{"compound": "hexagonal Ag2Rb2SeTe", "space_group": "No. 187", "method": "PET-OMAD-S (machine-learned potential)", "lowest q = 0 optical phonon frequency ν_opt (minus sign if imaginary) [cm-1]": 38.44}
{"compound": "rhombohedral cesium nitrate", "space_group": "No. 155", "method": "SevenNet-0 (machine-learned potential)", "lowest q = 0 optical phonon frequency ν_opt (minus sign if imaginary) [cm-1]": -49.12}
{"compound": "NaICl", "space_group": "P1", "method": "HSE06", "lowest q = 0 optical phonon frequency ν_opt (minus sign if imaginary) [cm-1]": 19.41}
{"compound": "rhombohedral BiSnCuTe", "space_group": "No. 160", "method": "GGA-PBEsol", "lowest q = 0 optical phonon frequency ν_opt (minus sign if imaginary) [cm-1]": 26.11}
{"compound": "orthorhombic TlLiCl2", "space_group": "No. 63", "system": "in the LiTlBr2 lattice", "method": "r²SCAN", "lowest q = 0 optical phonon frequency ν_opt (minus sign if imaginary) [cm-1]": -30.97, "relative permittivity εr (electronic contribution, averaged over directions)": 3.060, "polarization-averaged long-wavelength refractive index": 1.749}
{"compound": "orthorhombic CuPtLa2", "space_group": "No. 38", "system": "-3.6% biaxial strain parallel to (100)", "method": "GGA-PBEsol", "lowest q = 0 optical phonon frequency ν_opt (minus sign if imaginary) [cm-1]": 69.89}
{"compound": "tetragonal silver aluminum diselenide", "space_group": "No. 84", "method": "HSE06", "lowest q = 0 optical phonon frequency ν_opt (minus sign if imaginary) [cm-1]": 36.63}
{"compound": "hexagonal Cu2Ta", "space_group": "No. 191", "method": "MACE-MPA-0 (machine-learned potential)", "lowest q = 0 optical phonon frequency ν_opt (minus sign if imaginary) [cm-1]": 86.66}
{"compound": "orthorhombic CaCs2S2", "space_group": "No. 72", "system": "in the Cs2CaSe2 lattice", "method": "GGA-PBEsol", "lowest q = 0 optical phonon frequency ν_opt (minus sign if imaginary) [cm-1]": 13.94, "relative permittivity εr (electronic contribution, averaged over directions)": 3.496, "polarization-averaged long-wavelength refractive index": 1.870}
{"compound": "tetragonal Au4Ti", "space_group": "No. 87", "system": "+1.5% strain along [100], no Poisson relaxation", "method": "GGA-PBEsol", "lowest q = 0 optical phonon frequency ν_opt (minus sign if imaginary) [cm-1]": 68.30}
{"compound": "orthorhombic CdZn3Cu2Ru2", "space_group": "No. 69", "system": "+2% biaxial strain parallel to (001)", "method": "r²SCAN", "lowest q = 0 optical phonon frequency ν_opt (minus sign if imaginary) [cm-1]": 59.90}
{"compound": "Sc3Te2Se", "space_group": "P-3m1", "method": "HSE06", "lowest q = 0 optical phonon frequency ν_opt (minus sign if imaginary) [cm-1]": 94.24}
{"compound": "cubic FeNb3", "space_group": "No. 225", "system": "in the Nb3Ru lattice", "method": "HSE06", "lowest q = 0 optical phonon frequency ν_opt (minus sign if imaginary) [cm-1]": 170.1}
{"compound": "Na2CaGeCl6", "space_group": "R3", "system": "at 2 GPa", "method": "GGA-PBEsol", "lowest q = 0 optical phonon frequency ν_opt (minus sign if imaginary) [cm-1]": 73.22, "relative permittivity εr (electronic contribution, averaged over directions)": 3.434, "polarization-averaged long-wavelength refractive index": 1.853, "extraordinary minus ordinary refractive index": 0.003}
{"compound": "triclinic Cd2SiGePAs3", "space_group": "No. 1", "system": "in the Zn2SiGePAs3 lattice", "method": "GGA-PBEsol", "lowest q = 0 optical phonon frequency ν_opt (minus sign if imaginary) [cm-1]": 22.29}
{"compound": "CaScAg2Pb2", "space_group": "P-3m1", "method": "PET-OMat-S (machine-learned potential)", "lowest q = 0 optical phonon frequency ν_opt (minus sign if imaginary) [cm-1]": 46.01}
{"compound": "tetragonal Cu3Ti", "space_group": "No. 139", "system": "in the TiAl3 lattice", "method": "HSE12s", "lowest q = 0 optical phonon frequency ν_opt (minus sign if imaginary) [cm-1]": 74.38}
{"compound": "tetragonal PdMn2Ge", "space_group": "No. 123", "method": "HSE03", "lowest q = 0 optical phonon frequency ν_opt (minus sign if imaginary) [cm-1]": 98.01}
{"compound": "Hf3Ti2In", "space_group": "Cmmm", "method": "r²SCAN", "lowest q = 0 optical phonon frequency ν_opt (minus sign if imaginary) [cm-1]": 98.42}
{"compound": "trigonal ScLuRb2S4", "space_group": "No. 164", "method": "GGA-PBEsol", "lowest q = 0 optical phonon frequency ν_opt (minus sign if imaginary) [cm-1]": 47.07, "relative permittivity εr (electronic contribution, averaged over directions)": 5.523, "polarization-averaged long-wavelength refractive index": 2.350, "extraordinary minus ordinary refractive index": -0.296}
{"compound": "orthorhombic Mo3WC4", "space_group": "No. 25", "method": "GGA-PBEsol", "lowest q = 0 optical phonon frequency ν_opt (minus sign if imaginary) [cm-1]": 199.6, "λ": 0.169, "average distance an electron travels between collisions at room temperature [nm]": 23.05}
{"compound": "rhombohedral HgNiBa2", "space_group": "No. 160", "system": "in the Ba2NiZn lattice", "method": "GGA-PBEsol", "lowest q = 0 optical phonon frequency ν_opt (minus sign if imaginary) [cm-1]": 48.31}
{"compound": "orthorhombic PdNi2S4", "space_group": "No. 65", "system": "under 3 GPa", "method": "r²SCAN", "lowest q = 0 optical phonon frequency ν_opt (minus sign if imaginary) [cm-1]": 104.3}
{"compound": "magnetite (ferrosoferric oxide)", "space_group": "No. 227", "method": "SevenNet-0 (machine-learned potential)", "lowest q = 0 optical phonon frequency ν_opt (minus sign if imaginary) [cm-1]": -427.1}